Computed values

Within r2SCAN+rVV10 with HSE06 band edges, a RuAl(110) [Pm-3m]/SiB3(100) [Imma] stack, fit 2 (remark: this method failed a lab check: a barrier's change between two metals on one substrate) is found to have an n-type Schottky barrier of 0.812 eV and a p-type Schottky barrier of 1.38 eV.
NbSb2(10-1) [C2/m]/WN(0001) [P-6m2] was studied in r2SCAN+rVV10, where its ideal work of separation equals 2.73 J m⁻², its shortest interatomic distance across the interface equals 2.66 angstrom and its contact potential difference V_CPD equals -0.374 eV.
Within r2SCAN+rVV10 with HSE06 band edges, CuGaSe2(101) [I-42d] covered by KCuO2(010) [Cmcm], fit 2 is found to have a valence band offset of KCuO2 with respect to CuGaSe2 of 0.576 eV and a conduction band offset of KCuO2 with respect to CuGaSe2 of 2.16 eV.
Within a dielectric-dependent hybrid + SOC, the junction between PbTiO3 and PbSn0.5Ti0.5O3, coherently strained to (001)-oriented SrTiO3 is found to have a valence band offset of PbTiO3 with respect to PbSn0.5Ti0.5O3 of 0.217 eV, a calculated energy gap of PbTiO3 of 2.41 eV and a calculated energy gap of PbSn0.5Ti0.5O3 of 3.08 eV.
FeGa3(101) [P4_2/mnm] covered by ZrSiO4(110) [I4_1/amd] was studied in r2SCAN+rVV10 with HSE06 band edges, where its valence band offset of ZrSiO4 with respect to FeGa3 equals -3.71 eV and its conduction band offset of ZrSiO4 with respect to FeGa3 equals 1.85 eV.
Within r2SCAN+rVV10, Mg2Ge(110) [Fm-3m]/TiO2(110) [P4_2/mnm] is found to have an ideal work of separation of 1.72 J m⁻², a shortest interatomic distance across the interface of 2.04 angstrom and an interface dipole (ID) of -0.784 eV.
Within r2SCAN+rVV10, Y2SiO5(20-1) [C2/c]/Ag2SiO3(011) [P2_12_12_1] is found to have an ideal work of separation of 1.38 J m⁻², a shortest interatomic distance across the interface of 2.08 angstrom and an interface dipole (ID) of -0.0834 eV.
P21 HfZrO4(001) [ferroelectric hafnia (100)] on Fm-3m BaS(100) was studied in r2SCAN+rVV10 with HSE06 band edges, where its valence band offset of HfZrO4 with respect to BaS equals -1.92 eV and its conduction band offset of HfZrO4 with respect to BaS equals 0.736 eV.
amorphous Ta0.6Zr0.4O2.3 on 4H-SiC was studied in r2SCAN with hybrid band edges (remark: a learned potential made the glass; this method failed a lab check: barrier for electrons), where its conduction band offset of Ta0.6Zr0.4O2.3 with respect to 4H-SiC equals 0.312 eV.
SrGa2As2O7 (space group R32, no. 155) was studied in DFT-HSE06, where its n-type Fermi surface complexity factor Nv*K* from HSE06 equals 4.9, its minimum eigenvalue of the electron effective mass tensor at the HSE06 level equals 1.12 mₑ, its minimum vertical separation between the two lowest conduction bands near the CBM (HSE06) equals 0.81 eV, its assured electron complexity factor (HSE06) equals 4.9, its assured DOS mass md* for electrons from HSE06 equals 4.81 mₑ and its minimum vertical separation between the two lowest conduction bands near the CBM (HSE06, up to 5 eV) equals 0.81 eV.
the 2D heterostructure MgCl2/GeBi2Te4 was studied in HSE06 with r2SCAN's spin-orbit shift, where its calculated energy gap of MgCl2 equals 7.44 eV.
P63/mmc Cr2AlC(0001) on R3m GeTe(11-20), fit 2 was studied in r2SCAN+rVV10, where its shortest interatomic distance across the interface equals 2.32 angstrom and its interface dipole (ID) equals 0.491 eV.